First-principles data

With G0W0 with spin-orbit coupling, we obtain for rutile SnO₂ (space group P4₂/mnm) a calculated bandgap of 3.31 eV. In the lab, it shows a band gap of 3.5 eV (approximate).

Calculations on La₃AgSnSe₇ (space group P6₃) with r2SCAN+rVV10 yield a formation energy per atom of -1.64 eV per atom.

With r2SCAN with the RPA's correction, we obtain for Sc₅Si₃ (space group P6₃/mcm) a mean energy of a vacancy set including the random-phase approximation correction of 2.12 eV.

Calculations on Li₂₄CoNb₇O₃₂ (space group Cm) with r2SCAN yield a bulk modulus of 101 GPa.

Calculations on Y8GaB32 (space group Imm2) (no spin) with r2SCAN yield a ρ of 4.42 g/cm3, an atomization energy per atom of 6.25 eV per atom and a N(EF) of 0.13 per eV per atom.

With r2SCAN, we obtain for spinel MnCr2S4 (space group Fd-3m) a formation energy per atom of -1.11 eV per atom.

With r2SCAN, we obtain for cubic PbHfO₃(100) a semilocal IP of 5.52 eV and an EA (semi-local DFT) of 2.60 eV.

With r2SCAN, we obtain for Mg₃Pd₃Au₂(031) (space group Pbam) a surface energy of 1.25 J m-2.